First-principles data

| crystal | space group | system | functional | DOS within ~0.2 eV of E_F [states/eV per atom] |
|---|---|---|---|---|
| MoNi2Si3 | R3m | (11-20) surface, 5.6 Å film | r2SCAN meta-GGA | 0.698 |